Simulation summary

1. rhombohedral GaB4Sb3P2 in R3m, rhombohedral: mTASK electronic DOS in a window of about ±0.2 eV centered on the Fermi energy 0.172 states/eV per atom